Computed values

Q: What does HSE06 on r²SCAN geometries give for an O atom (bonded to 1 In, 1 Ga and 1 Zn; 3.40 Å from the defect) at an O vacancy holding one H (charge +1; as H on metal; the missing O was bonded to 1 In, 2 Ga and 1 Zn; nearest metals Zn at 2.0 Å, Ga at 2.2 Å, In at 2.3 Å, Zn at 3.3 Å and Ga at 3.4 Å) in amorphous InGaZnO4 (a-InGaZnO4) (remark: such values missed their lab check; a learned potential made the glass; includes a lasting rearrangement of the glass; the sign means little, as η is near 1)?
A: The quadrupole coupling C_Q of ¹⁷O is 4.35 MHz.

Q: What does DFT (r2SCAN) give for an O atom (bonded to 2 In and 2 Ga; 2.63 Å from the defect) at interstitial H (charge -1; as a hydroxyl; nearest metals In at 2.6 Å, In at 2.6 Å, In at 2.7 Å, Ga at 2.8 Å and Ga at 2.9 Å) in amorphous In-Ga oxide (In:Ga = 3:1) (remark: such values missed their lab check; a learned potential made the glass; it may ionize in a larger cell; metals trap two of the electrons, and in HSE06 such forms are almost never as stable as charge +1)?
A: The quadrupole coupling C_Q of ¹⁷O is -2.74 MHz and the field-gradient asymmetry η is 0.84.

Task: estimate the LAK on r²SCAN geometries result for an O atom (bonded to 2 In, 1 Ga and 1 Zn at 1.85 to 2.31 Å) in amorphous In-Ga-Zn oxide (In:Ga:Zn = 3:1:2) (defect-free, quenched sample 2) (remark: such values missed their lab check; a learned potential made the glass).
Answer: quadrupole coupling C_Q of ¹⁷O 2.27 MHz

Q: What does HSE06 on r²SCAN geometries give for an O atom (bonded to 2 In and 1 Ga; 3.44 Å from the defect) at interstitial H (charge +1; as a hydroxyl; nearest metals Ga at 2.4 Å, In at 2.4 Å, Ga at 2.6 Å, Ga at 2.6 Å and In at 2.8 Å) in a-InGaO (In:Ga = 2:1) (remark: such values missed their lab check; a learned potential made the glass; includes a lasting rearrangement of the glass)?
A: The quadrupole coupling C_Q of ¹⁷O is 4.06 MHz.

Q: What does LAK on r²SCAN geometries give for an O atom (bonded to 3 In and 1 Zn at 1.98 to 2.19 Å) in amorphous indium gallium zinc oxide with an atomic ratio of In:Ga:Zn = 2:2:1 (pristine structure from quench run 7) (remark: such values missed their lab check; a learned potential made the glass)?
A: The quadrupole coupling C_Q of ¹⁷O is -1.97 MHz.

Task: estimate the LAK on r²SCAN geometries result for an O atom (bonded to 1 In and 3 Zn; to 1 In and 2 Zn without the defect; 3.98 Å from the defect) at interstitial H (charge +1; as a hydroxyl; nearest metals Zn at 2.3 Å, In at 2.6 Å, In at 2.7 Å, In at 2.8 Å and In at 2.9 Å) in amorphous indium gallium zinc oxide with an atomic ratio of In:Ga:Zn = 5:1:3 (remark: such values missed their lab check; a learned potential made the glass).
Answer: quadrupole coupling C_Q of ¹⁷O -1.15 MHz

Task: estimate the HSE06 on r²SCAN geometries result for an O atom (bonded to 3 In; 2.49 Å from the defect) at interstitial H (charge -1; as a hydroxyl; nearest metals In at 2.5 Å, In at 2.5 Å, In at 2.6 Å, In at 2.8 Å and In at 2.8 Å) in amorphous In2O3 (remark: such values missed their lab check; a learned potential made the glass; it may ionize in a larger cell; metals trap two of the electrons, and in HSE06 such forms are almost never as stable as charge +1; includes a lasting rearrangement of the glass).
Answer: quadrupole coupling C_Q of ¹⁷O 3.86 MHz

Task: estimate the DFT (r2SCAN) result for an O atom (bonded to 1 Ga and 3 Zn; 3.51 Å from the defect) at an O vacancy holding one H (charge +1; as H on metal; the missing O was bonded to 1 In, 1 Ga and 1 Zn; nearest metals Zn at 1.7 Å, In at 2.1 Å, Ga at 2.5 Å, Ga at 3.0 Å and Zn at 3.6 Å) in amorphous indium gallium zinc oxide with an atomic ratio of In:Ga:Zn = 2:1:1 (remark: such values missed their lab check; a learned potential made the glass; includes a lasting rearrangement of the glass).
Answer: quadrupole coupling C_Q of ¹⁷O 3.01 MHz and field-gradient asymmetry η 0.64

Q: What does LAK on r²SCAN geometries give for an O atom (bonded to 4 In and 1 Zn; 3.53 Å from the defect) at an O vacancy holding one H (charge +1; as H on metal; the missing O was bonded to 2 Ga and 1 Zn; nearest metals Ga at 1.8 Å, Zn at 2.1 Å, Ga at 2.3 Å, Zn at 2.9 Å and In at 3.2 Å) in amorphous indium gallium zinc oxide with an atomic ratio of In:Ga:Zn = 2:1:2 (remark: such values missed their lab check; a learned potential made the glass; the sign means little, as η is near 1)?
A: The quadrupole coupling C_Q of ¹⁷O is 1.65 MHz.

Q: What does DFT (r2SCAN) give for an O atom (bonded to 2 In and 1 Ga; 3.00 Å from the defect) at interstitial H (charge +1; as a hydroxyl; nearest metals Ga at 2.4 Å, Zn at 2.8 Å, In at 2.8 Å, In at 3.4 Å and In at 3.5 Å) in amorphous indium gallium zinc oxide with an atomic ratio of In:Ga:Zn = 2:3:1 (remark: such values missed their lab check; a learned potential made the glass)?
A: The quadrupole coupling C_Q of ¹⁷O is -3.95 MHz and the field-gradient asymmetry η is 0.83.

Q: What does LAK on r²SCAN geometries give for an O atom (bonded to 2 In and 1 Ga at 1.83 to 2.31 Å) in amorphous In-Ga-Zn oxide (In:Ga:Zn = 3:2:1) (defect-free, quenched sample 2) (remark: such values missed their lab check; a learned potential made the glass)?
A: The quadrupole coupling C_Q of ¹⁷O is 4.23 MHz.

Task: estimate the HSE06 on r²SCAN geometries result for an O atom (bonded to 2 In, 1 Ga and 1 Zn; 3.15 Å from the defect) at interstitial H (charge -1; as a hydroxyl; nearest metals Zn at 2.5 Å, In at 2.7 Å, Ga at 2.8 Å, In at 2.8 Å and In at 3.0 Å) in amorphous indium gallium zinc oxide with an atomic ratio of In:Ga:Zn = 1:3:2 (remark: such values missed their lab check; a learned potential made the glass; metals trap two of the electrons, and in HSE06 such forms are almost never as stable as charge +1; includes a lasting rearrangement of the glass).
Answer: quadrupole coupling C_Q of ¹⁷O 3.87 MHz

Q: What does HSE06 on r²SCAN geometries give for an O atom (bonded to 1 In and 2 Ga; 3.31 Å from the defect) at interstitial H (charge -1; as a hydroxyl; nearest metals Ga at 2.4 Å, Ga at 2.5 Å, Ga at 2.9 Å, In at 3.1 Å and Ga at 3.3 Å) in amorphous indium gallium zinc oxide with an atomic ratio of In:Ga:Zn = 1:4:1 (remark: such values missed their lab check; a learned potential made the glass; metals trap two of the electrons, and in HSE06 such forms are almost never as stable as charge +1)?
A: The quadrupole coupling C_Q of ¹⁷O is 6.08 MHz.

Q: What does HSE06 on r²SCAN geometries give for an O atom (bonded to 1 Ga and 3 Zn; 3.23 Å from the defect) at an O vacancy holding one H (charge +1; as H on metal; the missing O was bonded to 2 Ga and 1 Zn; nearest metals Zn at 1.9 Å, Ga at 2.1 Å, Ga at 2.2 Å, Ga at 3.2 Å and Zn at 3.2 Å) in a-GaZnO (Ga:Zn = 1:1) (remark: such values missed their lab check; a learned potential made the glass)?
A: The quadrupole coupling C_Q of ¹⁷O is 3.35 MHz.

Task: estimate the HSE06 on r²SCAN geometries result for an O atom (bonded to 3 In and 1 Zn; 3.38 Å from the defect) (the higher in coupling of 2 such) at interstitial H (charge +1; as a hydroxyl; nearest metals In at 2.3 Å, In at 2.6 Å, Zn at 2.6 Å, In at 2.6 Å and In at 2.8 Å) in amorphous indium gallium zinc oxide with an atomic ratio of In:Ga:Zn = 4:1:1 (remark: such values missed their lab check; a learned potential made the glass).
Answer: quadrupole coupling C_Q of ¹⁷O -1.64 MHz

Task: estimate the DFT (r2SCAN) result for an O atom (bonded to 2 Ga and 2 Zn; 3.98 Å from the defect) at interstitial H (charge -1; as a hydroxyl; nearest metals Zn at 2.4 Å, Zn at 2.6 Å, Ga at 2.7 Å, In at 2.8 Å and In at 2.8 Å) in amorphous In-Ga-Zn oxide (In:Ga:Zn = 4:2:3) (remark: such values missed their lab check; a learned potential made the glass; metals trap two of the electrons, and in HSE06 such forms are almost never as stable as charge +1).
Answer: quadrupole coupling C_Q of ¹⁷O -2.79 MHz and field-gradient asymmetry η 0.25

Task: estimate the DFT (r2SCAN) result for an O atom (bonded to 4 Zn; 3.82 Å from the defect) at interstitial H (charge +1; as a hydroxyl; nearest metals Zn at 2.2 Å, Zn at 2.3 Å, In at 2.4 Å, Zn at 2.8 Å and In at 2.9 Å) in a-InZnO (In:Zn = 1:1) (remark: such values missed their lab check; a learned potential made the glass).
Answer: quadrupole coupling C_Q of ¹⁷O 2.72 MHz and field-gradient asymmetry η 0.21

Task: estimate the DFT (r2SCAN) result for an O atom (bonded to 1 In and 3 Zn at 1.99 to 2.14 Å) in amorphous indium gallium zinc oxide with an atomic ratio of In:Ga:Zn = 5:1:6 (pristine structure from quench run 4) (remark: such values missed their lab check; a learned potential made the glass).
Answer: quadrupole coupling C_Q of ¹⁷O 3.53 MHz and field-gradient asymmetry η 0.44

Task: estimate the r²SCAN with semicore states result for an O atom (bonded to 4 In at 2.07 to 2.33 Å) in amorphous indium gallium zinc oxide with an atomic ratio of In:Ga:Zn = 10:1:1 (pristine structure from quench run 1) (remark: such values missed their lab check; a learned potential made the glass).
Answer: quadrupole coupling C_Q of ¹⁷O -2.46 MHz

Q: What does r²SCAN with semicore states give for an O atom (bonded to 1 In and 2 Ga at 1.85 to 2.14 Å) in amorphous In-Ga-Zn oxide (In:Ga:Zn = 1:2:1) (defect-free, quenched sample 2) (remark: such values missed their lab check; a learned potential made the glass)?
A: The quadrupole coupling C_Q of ¹⁷O is 5.37 MHz.